Computed values

crystal; space group; system; measured; functional; remark; result
MgAl2TiO6; R3; F on O's site, site 9b at 0.06 0.7 0.28, in the growth that favours it most; -; r2SCAN with HSE06 band edges; further charges may be stable; charge-state 0 formation energy (EF at the VB maximum) 0.75 eV
8H-SiC; -; -; "SiC (6H, P63mc): refractive index = 2.68 (at 620 nm, along c, 293 K); SiC (phase not stated): refractive index = 2.6916 (single crystal, at 488 nm, in the basal plane)"; r2SCAN; -; "refractive index n⊥ for polarisation normal to c 2.562; refractive index for light polarized along the c axis 2.593"
YZrFe₆B₄; No. 47; -; -; r2SCAN with spin–orbit coupling; -; "Zr orbital magnetic moment (spin quantization axis along a) -0.012 Bohr magnetons; μ_orb of Y (spins ∥ b) -0.014 Bohr magnetons; μ_orb of Zr (spins ∥ b) -0.023 Bohr magnetons"
Sr₂SnTe₃; No. 71; -; -; r2SCAN+rVV10 shifted to the HSE06 gap; -; index of refraction at 589 nm 2.94
Ti₆CrFe₅; No. 71; -; -; r2SCAN with spin–orbit coupling; -; "mL(Cr) with spins along the c direction -0.013 Bohr magnetons; μ_orb of Cr (spins ∥ b) -0.013 Bohr magnetons"
SmVO₃; No. 14; -; -; r2SCAN+U; -; formation enthalpy -3.26 eV per atom
NbN on Ge(111); -; -; -; r2SCAN; -; γ_int 1.30 J m⁻²
Sr2Au3Ga6; P-62m; -; -; r2SCAN; -; "absolute value of the nuclear quadrupole coupling constant of gold 144 MHz; highest ν_NQR(Au) 75.2 MHz"